Calculated properties

transition-state theory on ωB97M-V//r²SCAN+rVV10 gives the reaction [C5H7O2]* + Hf(NMe2)4 → NMe2* + [C5H7O2]Hf(NMe2)3* (Hf(NMe2)4 = tetrakis(dimethylamido)hafnium) at a full inhibitor layer of acetylacetone (enol) (bound by Hacac + OH* → C5H7O2* + H2O; 3.3 per nm²), less one molecule per cell, on a-HfO2 (6.7 OH/nm²) (surface cell area 1.19 nm², p = 10 Pa) (remark: not checked against measurements; from a constrained structure, not a true saddle; one patch of a glass that a learned potential made; the constraint may raise the top; with estimated vibrations) a common logarithm of the forward reaction rate coefficient (per second, from the adsorbed state) at 250 °C of -8.7.